We ran rev-vdW-DF2 on TaSiSb (P4/nmm) and found that its ΔEf is -0.23 eV/atom.
When Ge3N4 (P31c) (+1.2% biaxial strain in the (11-20) plane) is calculated with r2SCAN, the out-of-plane strain normal to (11-20) is -0.852 %.
When MgCo3Al2 (#123) is calculated with LDA, the density of states within about 0.2 eV of the Fermi energy is 0.441 states/eV per atom.
When KLi2Sb (Pmmn) is calculated with HSE06, the atomic volume is 27.5 Å³ per atom.
When Pb2FeWO6 (#225) (with the lattice vectors of Ba2FeWO6) is calculated with r2SCAN, the average nearest-neighbor distance is 2.147 Å and the Pb-site bond length averaged over the 12 nearest neighbours is 2.862 Å.
We ran MACE-MPA-0+D3(BJ) (machine-learned potential) on InSeH (#1) (remark: doubtful) and found that its lowest zone-center optical phonon frequency (negative if imaginary) is 39.58 cm-1.
We ran r2SCAN on Al2BAs2Sb (Imm2) and found that its ΔEf is -0.23 eV/atom.
When tantalum monoboride (TaB) (#63) ([001] axis strained uniaxially by +0.75%) is calculated with r2SCAN, the lowest zone-center optical phonon frequency (negative if imaginary) is 169.5 cm-1.
We ran PBEsol on K2NaBi (P63/mmc) (-1% biaxial strain in the (0001) plane) and found that its lowest zone-center optical phonon frequency (negative if imaginary) is 32.19 cm-1.
We ran SG4 on ScIn2S4 (Imma) and found that its density of states within about 0.4 eV of the Fermi energy is 0.397 states/eV per atom.
We ran PBEsol on ScPt2Ga (I4/mmm) and found that its atomic volume is 15.5 Å³ per atom.
When SrB2SiO6 (#148) (with the lattice vectors of CaB2SiO6) is calculated with HSE06, the lowest zone-center optical phonon frequency (negative if imaginary) is 162.9 cm-1.
When TiOsTe (F-43m) is calculated with PBEsol, the Poisson's ratio (Voigt–Reuss–Hill average) is 0.338, the speed of sound (longitudinal, polycrystalline) is 4.955 km/s, the aggregate shear-wave velocity VS is 2.454 km/s and the Debye temperature from elastic constants is 306.9 K.
We ran HSE06 on L12 TiIr3 and found that its ΔEf is -0.88 eV/atom.
When Na2PtSe2 (#36) (+2.4% axial strain along [010] at fixed cross-section) is calculated with PBEsol (remark: without LO-TO splitting), the highest-frequency Γ mode without LO–TO splitting is 222 cm-1.
In the lab, unstrained TiO2 (anatase, I41/amd) shows a = 3.785, c = 9.513 Å (powder, diffraction database) and a density of 3.79 g/cm³ (single crystal). We ran PBEsol on anatase (titanium dioxide) (biaxially strained by -1.6% in the (001) plane) and found that its lattice parameter a is 3.713 Å, its unit-cell parameter c is 9.816 Å, its theoretical density is 3.920 g/cm³, its average nearest-neighbor distance is 1.910 Å, its shortest bond length from O to its first coordination sphere is 1.910 Å and its longest O–X distance (X = first-shell neighbor) is 2.004 Å.